{"compound": "low quartz (silicon dioxide)", "system": "Ge_Si-B_Si pair, net spin 1 μB at charge -2 and 0 μB at charge -3, in a metastable form at charge -3", "method": "r2SCAN", "remark": "one charge is never the lowest (negative U); the pair isn't bound at some charges; an unsure charge correction; one vibration describes it poorly; such values missed their lab check", "Huang–Rhys S of the final charge state -2 after a vertical transition at the geometry of charge state -3": 42, "effective mode energy in charge state -2, one-dimensional -2/-3 configuration coordinate [meV]": 38, "Huang–Rhys S of the final charge state -3 after a vertical transition at the geometry of charge state -2": 32, "effective mode energy in charge state -3, one-dimensional -2/-3 configuration coordinate [meV]": 62, "emission FWHM at 0 K for hole capture in charge state -3 [eV]": 0.57}